DFT results

α-quartz GeO2, H–vacancy complex (H_i–V_Ge), charge -3, atom: Ge with 5 O at 1.78 to 1.92 Å and 1 Ge at 2.69 Å, 1.9 Å from the defect by r2SCAN ΔSCF (remark: such values missed their lab check) -> screening contribution to the Ge 2p binding-energy shift with respect to the pristine crystal -0.09 eV